Simulation summary

| Compound | Space group | Case | Theory | Result |
|---|---|---|---|---|
| Pt4MgCa2Ge3 | P-4m2, no. 115 | -1% biaxial strain in the (110) plane | HSE | calculated E_gap 0.00 eV |
| Al5Ir2NiCo2 | P1, no. 1 | Cm order | HSE | density of electronic states g(E) within roughly 0.4 eV on either side of the Fermi level 0.225 states/eV per atom; degree of spin polarisation around E_F 20.15 %; maximum site-projected spin moment 1.425 Bohr magnetons |
| Sr2Ge3O8 | C2/m, no. 12 | - | HSE | calculated smallest valence-to-conduction band gap at the same k-point 5.029 eV |
| CuAlF5 | Immm | - | LDA+U | maximum site-projected spin moment 0.828 Bohr magnetons |